{"compound": "ZrHCl3 on aluminum-terminated D0₂₃-structured ZrAl3(110)", "method": "rev-vdW-DF2", "minimum bond length from adsorbed-species zirconium to surface aluminum [Å]": 2.96, "minimum Zr(ads)-Zr(surf) bond distance [Å]": 2.98, "minimum bond length from adsorbed-species chlorine to surface aluminum [Å]": 2.39, "minimum bond length from adsorbed-species hydrogen to surface aluminum [Å]": 1.75, "maximum Zr-Cl bond length within the adsorbate [Å]": 2.57, "intramolecular Zr–H bond length of the adsorbed species [Å]": 2.01}